First-principles data

According to DFT-PBEsol, the (111) Ni6Zn2N surface (Fm-3m, #225) (4.2 Å film) has a surface energy of 2.09 J m⁻².
According to DFT-PBEsol, the (100) Ca2MgAsSb surface (Cmc21, #36) (6.6 Å film) has a surface energy of 0.91 J m⁻².
According to DFT-PBEsol, the (11-20) Mg2Pd3Sn2 surface (R3m, #160) (9.0 Å film) has a surface energy of 1.05 J m⁻².
At the EAM (force field) level, the (010) Ti6WAl5 surface (Cmmm, #65) (18.5 Å film) shows a surface energy of 1.01 J m⁻².
At the DFT-HSE06 level, the (100) surface of WRh8 (I4/mmm) (8.1 Å film) (remark: doubtful: it includes the strain energy of another functional's geometry) shows a surface energy of 2.68 J m⁻².
According to DFT-HSE06, the (110) surface of ZnO (I4/m) (5.8 Å film) has a surface energy of 0.51 J m⁻².
At the WC level, the (110) surface of Ca2BiAs (P4/mmm) (12.5 Å film) (remark: doubtful: it includes the strain energy of another functional's geometry) shows a surface energy of 0.55 J m⁻².
According to r2SCAN+D4, the (010) Ba2HgO2Br2 surface (C2/m, #12) (8.5 Å film) (remark: doubtful: it includes the strain energy of another functional's geometry) has a surface energy of 0.53 J m⁻².